Within DFT-HSE06, the CH₃CoNa₃O₇P₂(110) surface (space group P2₁/m) (terminated by HO (out of NaHO₂) over Co, from the bulk band edges) is found to have an electron affinity of 0.25 eV.
Within DFT-HSE06, a (100)-oriented surface of potassium hexabromoselenate(IV) (K₂SeBr₆) (space group P4/mnc) (terminated by half a layer of Br over half a layer of Br and K₂SeBr₂, from the bulk band edges) is found to have an electron affinity of 4.61 eV.
Within DFT-HSE06, the (100) surface of BaSi2O4(OH)2·2H2O (space group P21/c) (ending in H over half a plane of O2H2 and OH, from the bulk band edges) is found to have an electron affinity of 0.70 eV.
Within r2SCAN+U, the BaMn(PO₄)F₂(12-1) surface (space group P2₁/c) (terminated by F over F (out of OF), O, 2 Mn and O, from the bulk band edges) is found to have an electron affinity of 5.06 eV.
Within DFT-HSE06, a (110)-oriented surface of praseodymium metaphosphate (PrP₃O₉) (space group C222₁) (terminated by PrO over 2 O, from the bulk band edges) (remark: 4f levels left out) is found to have an electron affinity of 0.26 eV.
the AgBS₂(13-1) surface (space group C2/c) (terminated by S over B, from the bulk band edges) was studied in r2SCAN+rVV10, where its electron affinity equals 3.67 eV.
The (110) surface of ZnAl2GeN4 (space group I-42m) (ending in N over 2 Al, from the bulk band edges) was studied in DFT-HSE06, where its electron affinity equals 2.59 eV.
Within DFT-r2SCAN, the La₆Ti₃S₁₄(10-10) surface (space group P3) (terminated by S over S, La, TiS and LaS, from the bulk band edges) is found to have an electron affinity of 3.90 eV.
Within DFT-HSE06, the (001) surface of BaAlF5 (space group P212121) (ending in 2 F over Ba, from the bulk band edges) is found to have an electron affinity of -1.17 eV.
the Tl₃NbSe₄(110) surface (space group I-43m) (terminated by half a layer of Tl over Se, from the bulk band edges) was studied in r2SCAN+rVV10, where its electron affinity equals 3.17 eV.
Within DFT-r2SCAN, the CaLaFe₂O₆(001) surface (space group Pmn2₁) (terminated by 2 O over O, from the bulk band edges) is found to have an electron affinity of 4.95 eV.
A (01-18)-oriented surface of chromium orthoborate (CrBO₃) (space group R-3c) (terminated by O over CrBO, from the bulk band edges) was studied in r2SCAN+U, where its electron affinity equals 3.75 eV.